Computed values

Q: What does PBEsol give for ordered In$_{0.5}$Ga$_{0.5}$Al$_{2}$NAs$_{2}$ [#12]?
A: The density of states within about 0.4 eV of the Fermi energy is 0.224 states/eV per atom.

Q: What does LDA give for K$_{3}$Na$_{2}$AuO$_{2}$Te [#115]?
A: The m$_{e}$* is 1.05 mₑ.

Task: estimate the PBEsol result for BaLuCuS$_{2}$Se [#63] (on the lattice of BaLaCuS2Se).
Answer: hole effective mass m$_{h}$* harmonically averaged over directions 0.592 mₑ

Task: estimate the PBEsol result for B$_{6}$Sb [#166].
Answer: lowest q = 0 optical phonon frequency ν$_{opt}$ (minus sign if imaginary) 157.6 cm⁻¹, average electronic part of the relative permittivity 8.554, static refractive index n(0) averaged over directions 2.925 and birefringence n$_{∥}$ − n$_{⊥}$ relative to the optic axis 0.102

Q: What does PBEsol give for Fe$_{5}$Ir [#65] (at 2.5 GPa)?
A: The lattice parameter a is 4.025 angstrom, the lattice constant b is 8.611 angstrom, the lattice parameter c is 4.024 angstrom, the crystal density is 11.23 g/cm3, the ⟨d$_{NN}$⟩ is 2.451 angstrom and the minimum distance from Ir to its nearest neighbors is 2.492 angstrom.

Q: What does r²SCAN give for La$_{2}$Y$_{3}$LuO$_{9}$ [#156]?
A: The m$_{e}$* is 1.02 mₑ.

Q: What does PBEsol give for CuAuSn$_{6}$ [#148] (remark: without LO-TO splitting)?
A: The ω$_{max}$(Γ) is 194 cm⁻¹.

Task: estimate the PBEsol result for V$_{5}$Ge [#65].
Answer: density of states within about 0.2 eV of the Fermi energy 0.923 states/eV per atom